[HSE06 on r2SCAN geometries] amorphous In-Ga-Zn-O (In:Ga:Zn = 4:1:1), In atom (bonded to 5 O and 1 H; to 6 O without the defect; 2.25 Å from the defect) at an O vacancy holding one H (charge +1; as H on metal; the missing O was bonded to 3 In and 1 Ga; nearest metals In at 2.2 Å, In at 2.2 Å, In at 2.3 Å, Ga at 2.4 Å and In at 3.1 Å) (remark: such values missed their lab check, which had only other elements; a learned potential made the glass; the sign means little, as η is near 1): quadrupole coupling constant C_Q of ¹¹⁵In = 134 MHz